Crystal; Space group; System; Functional; Remark; Result
1T-platinum(IV) selenide; P3̄m1, #164; uniaxial [112̄0] strain of +1.5%; r2SCAN+D3(BJ); without LO-TO splitting; highest zone-center phonon frequency 227 cm⁻¹
NbTaSi2C4; P3m1; -2.4% uniaxial strain along [11-20]; PBEsol; without LO-TO splitting; highest zone-center phonon frequency 738 cm⁻¹
Cs₂PtP₂; Cmcm, #63; -; revM06; -; calculated band gap 2.9 eV
CaPbSeO₆; P312, #149; -; LDA; -; "hole mass (harmonic mean over directions) 4.078 m_e; shear modulus (Hill average) 51.99 GPa; Young's modulus (Hill average) 134.3 GPa; elastic constant C11 236.8 GPa; elastic constant C12 119.8 GPa"
Cs2RbTlPd2S4; Cm; +1.12% shear strain between [001] and [010]; r2SCAN; -; "mean distance to the nearest neighbour 2.759 Å; shortest distance from Rb to its first shell of neighbours 3.469 Å; longest distance from Rb to its first shell of neighbours 4.494 Å"
Pb₂Si₃Ge₃; Cm, #8; -; HSE06; -; energy of mixing from PbSi3 and PbGe3 in the C2/m structure 14.73 meV/atom
BaB2GeO6; R-3; -; HLE16; -; calculated band gap 4.8 eV
Pt2Mo-type MoNi₂; -; -; RPA@r2SCAN; -; formation energy 0.0 eV per atom
BiCuO₂; P6₃/mmc, #194; -; r2SCAN; -; formation energy -0.9 eV per atom
VTaNbC₃; P3̄m1, #164; -; LDA; -; volume 10 Å³ per atom
LiZrRhGe; F-43m; -; PBEsol; -; "lowest optical phonon at the zone centre (negative if imaginary) 178.4 cm⁻¹; mean electronic relative permittivity 17.75; long-wavelength refractive index (mean over directions) 4.213; birefringence (extraordinary less ordinary index) 0.000"
Y₃GaSe₂; Immm, #71; (001) biaxial strain, ε = +2%; PBEsol; without LO-TO splitting; highest zone-center phonon frequency 207 cm⁻¹